DFT results

Formula, Space group, System, Functional, Remark, Result
tetragonal moly disilicide (MoSi2), I4/mmm, Ge_i migration, r2SCAN, -, m_Ge at the TS 0.0 Bohr magnetons; V_rel (saddle point) 23.2 Å³; d_min(Ge-Si) at the TS 2.25 Å; d_min(Ge-Mo) at the TS 2.47 Å
interstitial Ge in amorphous Ti37Al27C36, -, "initial guess: largest voids, structure relaxed, mean across sites", r2SCAN, a learned potential made the glass, magnetic moment of Ge at rest 0.0 Bohr magnetons; minimum interatomic distance to Ge at its resting site 2.33 Å
Ti2N, P42/mnm, "Ge migration by the vacancy mechanism, on Ti's site, paired with a vacancy of Ti", r2SCAN, -, μ(Ge) in the lowest-energy state 0.0 Bohr magnetons; ground-state relaxation volume 0.1 Å³; shortest Ge-Ti distance in the lowest-energy state 2.47 Å; shortest Ge-N distance in the lowest-energy state 2.97 Å
cubic cobalt disilicide (CoSi2), Fm-3m, Ge_i migration, r2SCAN, -, m_Ge at the TS 0.0 Bohr magnetons; V_rel (saddle point) 19.2 Å³; d_min(Ge-Co) at the TS 2.30 Å; d_min(Ge-Si) at the TS 2.67 Å